A slab cut parallel to the (100) plane of intermetallic TiPd (approx. thickness 11 Å, Au instead of the outermost Pd) was studied in DFT-r2SCAN, where its calculated E_g equals 0.00 eV.